K2Sn3Te5(010) in C2/m, #12, 9.0 Å slab by HISS -> theoretical VBM–CBM gap 0.6 eV